According to r²SCAN, BaRhPuS3 (Cmcm) has a ΔH_f of -1.8 eV per atom.